Simulation summary

r2SCAN predicts that a Ga atom (bonded to 4 O; 2.81 Å from the defect) at an O vacancy holding one H (charge -1; as H on metal; the missing O was bonded to 2 Ga and 1 Zn; nearest metals In at 2.0 Å, In at 2.1 Å, In at 2.4 Å, Ga at 2.8 Å and Ga at 3.5 Å) in amorphous InGaZnO4 (remark: such values missed their lab check; a learned potential made the glass; it may ionize in a larger cell; metals trap two of the electrons, and in HSE06 such forms are almost never as stable as charge +1) has a ⁷¹Ga quadrupole coupling C_Q (eQV_zz/h) of 23.8 MHz and an asymmetry parameter of the nuclear quadrupole interaction of 0.47.